formula  space group  system  method  remark  result
TaN  P-62m  vacancy-mediated migration of Pd, replacing tantalum, with a tantalum-site vacancy as its partner  RPBE on r2SCAN geometries  not checked against measurements; activation energies built on it missed their lab check  migration barrier Em (∥ [001]) 3.39 eV; upper limit on the migration energy for diffusion in all three dimensions 4.83 eV; highest transition-state energy among the impurity hops, referenced to the ground-state impurity–vacancy complex 3.26 eV
RhSi  Pnma  interstitial Ta (Ta_i) diffusion, lattice parameters b < a < c  optB86b-vdW on r2SCAN geometries  not checked against measurements  migration barrier Em (∥ [010]) 1.15 eV; Em (3D) 1.59 eV; solution energy at the highest saddle point, relative to bulk Ta 4.76 eV; E_int − E_min, with E_int for the true interstitial and E_min for the lowest-energy form, on a host site 0.61 eV; migration barrier for purely interstitial diffusion, without occupying a host lattice site 0.57 eV
diffusion of the pair of substitutional S and a vacancy on Ni sites in bulk fluorite NiSi2  -  -  RPBE  not checked against measurements; the defect's lowest form includes an antisite, and might come apart; a path might leave an antisite behind  E_mig 2.17 eV
diffusion of the pair of substitutional As and a vacancy on Si sites along the (114)[1-10] symmetric tilt grain boundary in C11b WSi2  -  -  GGA-PBEsol  not checked against measurements  ΔEm ([1-10]) 1.98 eV; ΔEm ([22-1]) 3.04 eV; excess migration barrier over bulk for the easiest direction 0.98 eV; migration barrier in the easiest direction minus the bulk's, plus the segregation energy -1.18 eV
Mo2C  Pbcn  vacancy-mediated migration of Pd, on the Mo site, paired with a V_Mo, axes a < c < b  RPBE on r2SCAN geometries  not checked against measurements; activation energies built on it missed their lab check  migration barrier Em (∥ [001]) 2.79 eV; in-plane (010) migration barrier, upper bound 2.90 eV; upper limit on the migration energy for diffusion in all three dimensions 2.95 eV; highest transition-state energy among the impurity hops, referenced to the ground-state impurity–vacancy complex 1.84 eV
rock-salt TiN  -  V_Ti-mediated Mn_Ti diffusion, path: the lowest for long-range travel  RPBE  not checked against measurements  E_mig 2.94 eV
AlRu  Pm-3m  vacancy-mediated migration of Rh, replacing aluminum, with an aluminum-site vacancy as its partner  PBEsol on r2SCAN geometries  not checked against measurements; a lower, disordered structure isn't counted; an upper bound; activation energies built on it missed their lab check  Em (3D) 3.89 eV; highest transition-state energy among the impurity hops, referenced to the ground-state impurity–vacancy complex 1.77 eV
ZrC  Fm-3m  interstitial Ti (Ti_i) diffusion  optB86b-vdW on r2SCAN geometries  not checked against measurements  Em (3D) 1.62 eV; solution energy at the highest saddle point, relative to bulk Ti 7.77 eV
Re  P63/mmc  vacancy-mediated migration of vanadium, replacing rhenium, with a rhenium-site vacancy as its partner  PBEsol on r2SCAN geometries  not checked against measurements  Em (3D) 1.56 eV; highest transition-state energy among the impurity hops, referenced to the ground-state impurity–vacancy complex 0.70 eV; binding energy of the solute–vacancy pair (positive values mean binding) 0.12 eV
diffusion of the pair of substitutional Pt and a vacancy on Ni sites in bulk CsCl-type NiAl  -  -  r²SCAN  not checked against measurements  E_mig 3.06 eV
RuSi  Pm-3m  vacancy-mediated migration of Ca, replacing silicon, with a silicon-site vacancy as its partner  optB86b-vdW on r2SCAN geometries  not checked against measurements; activation energies built on it missed their lab check  Em (3D) 2.33 eV; highest transition-state energy among the impurity hops, referenced to the ground-state impurity–vacancy complex 2.33 eV
IrO2  P42/mnm  vacancy-mediated migration of Co, replacing iridium, with an iridium-site vacancy as its partner  RPBE on r2SCAN geometries  not checked against measurements; a lower path may be missing; activation energies built on it missed their lab check  migration barrier Em (∥ [1-10]) 3.70 eV; upper limit on the migration energy for diffusion in all three dimensions 3.70 eV; highest transition-state energy among the impurity hops, referenced to the ground-state impurity–vacancy complex 1.92 eV
Ta4N3  I4/mmm  interstitial Cd (Cd_i) diffusion, vacancy-ordered rock-salt structure  optB86b-vdW on r2SCAN geometries  not checked against measurements  barrier to migration parallel to the (001) plane 3.91 eV; upper limit on the migration energy for diffusion in all three dimensions 5.51 eV; solution energy at the highest saddle point, relative to bulk Cd 11.70 eV
HfB2  P6/mmm  interstitial Zn (Zn_i) diffusion  RPBE on r2SCAN geometries  not checked against measurements; a lower path may be missing  migration barrier Em (∥ [001]) 3.50 eV; upper limit on the migration energy for diffusion in all three dimensions 3.63 eV; migration barrier for purely interstitial diffusion, without occupying a host lattice site 0.26 eV
AlV2C  P63/mmc  vacancy-mediated migration of Ir, replacing aluminum, with an aluminum-site vacancy as its partner  RPBE on r2SCAN geometries  not checked against measurements; activation energies built on it missed their lab check  barrier to migration parallel to the (001) plane 1.08 eV; highest transition-state energy among the impurity hops, referenced to the ground-state impurity–vacancy complex 1.08 eV
BN  F-43m  Mo migration by the interstitial mechanism, path: the lowest for long-range travel, charge +2  HSE06  not checked against measurements  E_mig 1.60 eV
Zr  P63/mmc  Be migration by the interstitial mechanism  r²SCAN  not checked against measurements; activation energies built on it missed their lab check  Em (3D) 0.71 eV
HfC  Fm-3m  vacancy-mediated migration of Os, replacing carbon, with a carbon-site vacancy as its partner  r²SCAN  not checked against measurements; activation energies built on it missed their lab check  Em (3D) 2.87 eV; highest transition-state energy among the impurity hops, referenced to the ground-state impurity–vacancy complex 0.60 eV
MoN  Pnma  vacancy-mediated migration of Os, substituting for Mo, with an Mo vacancy partner, cell setting b < c < a  optB86b-vdW on r2SCAN geometries  not checked against measurements; the perfect host can distort, which makes this less sure; activation energies built on it missed their lab check  migration barrier Em (∥ [100]) 3.15 eV; upper limit on the migration energy for diffusion in all three dimensions 3.15 eV; highest transition-state energy among the impurity hops, referenced to the ground-state impurity–vacancy complex 1.67 eV
Os  P63/mmc  vacancy-mediated migration of Cr, replacing osmium, with an osmium-site vacancy as its partner  r²SCAN  not checked against measurements  barrier to migration parallel to the (001) plane 3.01 eV; upper limit on the migration energy for diffusion in all three dimensions 3.04 eV; highest transition-state energy among the impurity hops, referenced to the ground-state impurity–vacancy complex 1.70 eV; binding energy of the solute–vacancy pair (positive values mean binding) -0.03 eV
diffusion of the pair of substitutional P and a vacancy on Ti sites along the (113) twin boundary in C54 TiSi2  -  a shortest, c longest  RPBE  not checked against measurements; a lower path may exist  ΔEm ([1-10]) 3.60 eV
Al2Au  Fm-3m  vacancy-mediated migration of Fe, replacing aluminum, with an aluminum-site vacancy as its partner  PBEsol on r2SCAN geometries  not checked against measurements; a lower path may be missing; activation energies built on it missed their lab check  Em (3D) 1.11 eV; highest transition-state energy among the impurity hops, referenced to the ground-state impurity–vacancy complex 1.06 eV